Simulation summary

- D022 TiAl3 (space group I4/mmm): PBEsol volume 15.6 Å³/atom